Simulation summary

| compound | space group | system | theory | remark | defect formation enthalpy ΔH_f [eV] |
|---|---|---|---|---|---|
| SiGe₅N₈ | No. 82 | V_Ge⁰ center (site 2 of 2), 28-atom supercell, referenced to the pure elements | MS2 | doubtful: it includes the strain energy of another functional's geometry | 7.22 |
| SnMoS4 | P-6m2 | neutral S-on-Sn antisite, under +2.4% of biaxial strain in the (0001) plane, 24-atom cell, from the pure elements | LDA | - | 2.21 |
| Zr₃TiN₄ | No. 47 | Hᵢ⁰ center, 32-atom supercell, referenced to the pure elements | PET-OMAD-S (machine-learned potential) | - | 1.28 |
| Cs₂TiGe₃O₉ | No. 176 | V_O⁰ center (next to 2 Ge), 30-atom supercell, referenced to the pure elements | PBEsol | doubtful: it includes the strain energy of another functional's geometry | 3.61 |
| In₅P₂As₂Sb | No. 8 | V_In⁰ center (site 5 of 5), 30-atom supercell, referenced to the pure elements | PBE | doubtful: it includes the strain energy of another functional's geometry | 0.53 |
| ZrTa5C6 | P-3m1 | neutral Ta vacancy (site 1 of 3), 36-atom cell, from the pure elements | MACE-MPA-0 (machine-learned potential) | - | 4.06 |
| Pb₂SnBr₂I₄ | No. 156 | V_I⁰ center (site 2 of 4), 36-atom supercell, referenced to the pure elements | PET-OMat-S+D3(BJ) (machine-learned potential) | - | 2.58 |
| Ti₃CN₂ | No. 164 | V_Ti⁰ center (next to 6 N), 24-atom supercell, referenced to the pure elements | PBEsol | doubtful: it includes the strain energy of another functional's geometry | 4.81 |
| β-Si₃N₄ | - | V_N⁰ center (site 1 of 2), 28-atom host supercell, N-rich regime | r2SCAN | - | 6.38 |
| In₃Al₃As₂Sb₄ | No. 156 | As_Sb⁰ center (site 2 of 4), 48-atom supercell, referenced to the pure elements | LDA | doubtful: it includes the strain energy of another functional's geometry | -0.14 |
| chalcopyrite BeSiAs₂ | No. 122 | V_Si⁰ center, 32-atom supercell, referenced to the pure elements | r2SCAN+D3(BJ) | doubtful: it includes the strain energy of another functional's geometry | 2.94 |
| In₂Ga₄P₅As | No. 6 | V_P⁰ center (site 5 of 5), 24-atom supercell, referenced to the pure elements | RPBE | doubtful: it includes the strain energy of another functional's geometry | 1.95 |
| Al₃GaO₆ | No. 8 | V_O⁰ center (site 2 of 6), 40-atom supercell, referenced to the pure elements | PBE+D3 | doubtful: it includes the strain energy of another functional's geometry | 6.23 |
| marcasite-type RuAs2 | Pnnm | neutral As-on-Ru antisite, 24-atom cell, Ru-rich | r2SCAN | - | 5.06 |
| Ag3Zn3Ge2 | Pmm2 | neutral Zn vacancy (site 2 of 2), 32-atom cell, from the pure elements | PBE | - | 0.07 |
| Ta₆InPb | No. 200 | In_Pb⁰ center, 32-atom supercell, referenced to the pure elements | PBEsol | doubtful: it includes the strain energy of another functional's geometry | -0.46 |
| AlSb | F-43m | neutral Al-on-Sb antisite, 32-atom cell, Al-rich | PBE | doubtful: it includes the strain energy of another functional's geometry | 1.84 |
| InGaAs2 | Amm2 | neutral Ga-on-In antisite (site 3 of 3), 32-atom cell, from the pure elements | r2SCAN | - | -0.09 |
| PtPdTe₄ | No. 14 | Arᵢ⁰ center, 24-atom supercell, referenced to the pure elements | PET-MAD-S 1.6 (machine-learned potential) | - | 3.79 |
| ZrTiO4 | I-4m2 | neutral Zr vacancy, under +1.6% of biaxial strain in the (001) plane, 30-atom cell, from the pure elements | PBE | - | 15.87 |
| Sb₂Se₃ | No. 62 | Se_Sb⁰ center (5-fold site), 40-atom host supercell, Se-rich regime | PET-MAD-S 1.6+D3(BJ) (machine-learned potential) | - | 0.92 |
| TaNbMoSi₆ | No. 3 | V_Nb⁰ center, 36-atom supercell, referenced to the pure elements | PBE | - | 3.35 |
| TiAl2 | Cmmm | neutral Ti-on-Al antisite (site 1 of 3), 36-atom cell, Ti-rich | LAK | doubtful: it includes the strain energy of another functional's geometry | -0.03 |
| HfZr₃N₄ | No. 221 | Hf_Zr⁰ center, 32-atom supercell, referenced to the pure elements | MACE-MPA-0 (machine-learned potential) | - | -0.21 |